First-principles data

LaRh₃Zn₂ (space group P6/mmm, no. 191); r2SCAN; interband ε2 at 0.5 eV: 45; interband ε2 at 0.75 eV: 58; interband ε2 at 1 eV: 54; interband ε2 at 1.25 eV: 44; interband ε2 at 1.5 eV: 30; interband ε2 at 2 eV: 17
CoNi (space group C2/m, no. 12); r2SCAN; interband ε2 at 3 eV: 15; interband ε2 at 5 eV: 3.9
MoNi₃ (space group Pmmn, no. 59); r2SCAN; interband ε2 at 3 eV: 27; interband ε2 at 5 eV: 7.7
Y6Zn2Ga (space group Immm); r2SCAN; interband ε2 at 3 eV: 8.6; interband ε2 at 5 eV: 5.2
A15 Mo3Pt (space group Pm-3n); r2SCAN; interband ε2 at 3 eV: 24; interband ε2 at 5 eV: 14
Y₆RhP₂Se₃ (space group C2/m, no. 12); r2SCAN; interband ε2 at 3 eV: 7.3; interband ε2 at 5 eV: 8.5
YAu₄Al₃ (space group P4/mmm, no. 123); r2SCAN; interband ε2 at 3 eV: 9.6; interband ε2 at 5 eV: 4.8
Mg₅Cu₄Zn (space group P4/mmm, no. 123); r2SCAN; interband ε2 at 3 eV: 4.0; interband ε2 at 5 eV: 2.9
Pt₃Ga₂Sn (space group P2₁/m, no. 11); r2SCAN; interband ε2 at 0.5 eV: 60; interband ε2 at 0.75 eV: 51; interband ε2 at 1 eV: 37; interband ε2 at 1.25 eV: 25; interband ε2 at 1.5 eV: 18; interband ε2 at 2 eV: 10
Hf₃TiSb₂P₂ (space group P3m1, no. 156); r2SCAN; interband ε2 at 3 eV: 17; interband ε2 at 5 eV: 8.9
Ni6ZnIn (space group P4/mmm); r2SCAN; interband ε2 at 0.5 eV: 46; interband ε2 at 0.75 eV: 82; interband ε2 at 1 eV: 58; interband ε2 at 1.25 eV: 40; interband ε2 at 1.5 eV: 29; interband ε2 at 2 eV: 20
La₃Pt₈Au (space group R3m, no. 160); r2SCAN; interband ε2 at 3 eV: 15; interband ε2 at 5 eV: 9.6
LaAgSbO (space group P4/nmm, no. 129); r2SCAN; interband ε2 at 3 eV: 9.3; interband ε2 at 5 eV: 7.4
MnNi₆Sn (space group P-6m2, no. 187); r2SCAN; interband ε2 at 0.5 eV: 63; interband ε2 at 0.75 eV: 45; interband ε2 at 1 eV: 49; interband ε2 at 1.25 eV: 34; interband ε2 at 1.5 eV: 29; interband ε2 at 2 eV: 21
La₂Pd₃Si (space group Pmm2, no. 25); r2SCAN; interband ε2 at 0.5 eV: 52; interband ε2 at 0.75 eV: 51; interband ε2 at 1 eV: 28; interband ε2 at 1.25 eV: 29; interband ε2 at 1.5 eV: 24; interband ε2 at 2 eV: 14
Ni2InAl (space group P4/mmm); r2SCAN; interband ε2 at 3 eV: 9.4; interband ε2 at 5 eV: 16